Calculated properties

formula	system	method	remark	result
vacuum-separated ZrO2 (111) slab containing 5 cation layers and constructed from the monoclinic structure (space group P21/c)	with 5 H2O taken up on each face per 49 Å² cell	one-shot HSE06 on r²SCAN+rVV10 orbitals and geometries	the same calculation in r2SCAN+rVV10 missed its lab check	γ_surf (mean of both faces, relative to the crystal and free H2O at 0 K) -0.29 J m-2; reaction energy per H2O taken up by the bare film (negative if exothermic) -0.945 eV
unsupported (001) nanosheet of 6 cation layers taken from the θ polymorph of Al2O3 (C2/m)	indexed on a 11.8 × 2.9 × 5.6 Å cell, 2×1 cell, with 2 HF taken up on each face per 34 Å² cell	r²SCAN on r²SCAN+rVV10 geometries	not checked against measurements	γ_surf (mean of both faces, relative to the crystal and free HF at 0 K) -0.78 J m-2; energy with respect to the bulk α phase (corundum, R-3c) and gas-phase HF at 0 K -83.3 meV per cation; energy of the crystal that it was cut from relative to the bulk α (corundum, R-3c) phase 54.6 meV per cation; reaction energy per HF taken up by the bare film (negative if exothermic) -3.499 eV
a free-standing (001) film of 6 cation layers cut from monoclinic (P21/c) HfO2	at +3% biaxial strain, bare	r²SCAN+rVV10	not checked against measurements	γ_surf (mean of both faces, relative to the equally strained crystal) 2.05 J m-2; formation energy from unstrained monoclinic (P21/c) bulk 680.4 meV per cation; energy of the equally strained parent crystal relative to the unstrained bulk monoclinic (P21/c) phase 83.9 meV per cation; vacuum-level difference ΔE_vac between the two sides (absolute value) 0.00 eV
a free-standing (110) film of 6 cation layers cut from tetragonal (P42/nmc) Hf0.5Zr0.5O2	indexed on a 3.6 × 3.6 × 5.2 Å cell, Hf and Zr in alternate planes, with 1 NH3 taken up on each face per 26 Å² cell	HSE06 on r²SCAN+rVV10 geometries	not checked against measurements; it may have no barrier to the lower form; only metastable	γ_surf (mean of both faces, relative to the crystal and free NH3 at 0 K) 1.18 J m-2; relative energy (references: bulk monoclinic P21/c and free NH3, 0 K) 445.5 meV per cation; reaction energy per NH3 taken up by the bare film (negative if exothermic) -1.040 eV
10-cation-layer unsupported (112) slab of anatase TiO2 (space group I41/amd)	bare	PBEsol on r²SCAN+rVV10 geometries	not checked against measurements	γ_surf (mean of both faces) 0.88 J m-2; vacuum-level difference ΔE_vac between the two sides (absolute value) 0.01 eV
WSi2	(2 2 -1) surface, C11b structure, unreconstructed, vicinal to (110), lowest-energy edge termination in PBEsol at midway chemical potentials, whose least coordinated atom is Si with 5 neighbours, with 1 more Si atom per period than the crystal and its terraces would have	RPBE on rescaled PBEsol geometries	not checked against measurements	γ_surf (chemical potentials midway between the pure elements' limits) 2.09 J m-2